Task: estimate the r²SCAN+rVV10 result for the reaction Y-O + H2 → Y-H + H-O of one molecule with one Y-O bond in amorphous Y2O3 network (at one 2.29 Å bond picked for a low transition state, with the attacked Y bonded to 6 O, and the leaving O to 3 Y at angles of 104° and 151° to the bond, in the product) (remark: a learned potential made the glass; other bonds change too; the attacked bond doesn't fully break).
Answer: Bader charge on Y at the site of attack 2.20 e, Bader charge on the leaving O atom -1.40 e, QTAIM charge of the molecule's attacking H atom -0.66 e and Bader charge q(H) of the transferred atom 0.56 e